Q: What does r2SCAN+rVV10//rev-vdW-DF2 give for CH3 adsorbed on Al/Ni-terminated NiAl(110) precovered with 1.2 iPr-amd per nm² (1.64 nm² cell, iPr-amd: N,N'-diisopropylacetamidinate) (remark: the same calculation in rev-vdW-DF2 missed its lab check on clean surfaces; the clean surface's cell may differ in width)?
A: The adsorption energy relative to that on the clean surface (positive = destabilized) is 0.13 eV.

Q: What does PBE0-D3(BJ) on r2SCAN+rVV10 geometries give for the reaction Ti-O + NH3 → Ti-NH2 + H-O of one molecule with one Ti-O bond in amorphous SrTiO3 (at the bond with the lowest transition state found) (remark: barely checked against measurements; a learned potential made the glass; probably about 0.2 eV too low, to judge by coupled cluster on molecules; the search is unsure in glasses with a metal; the attacked bond doesn't fully break)?
A: The ETS − E(lowest state of the molecule beside the bond) is 0.18 eV.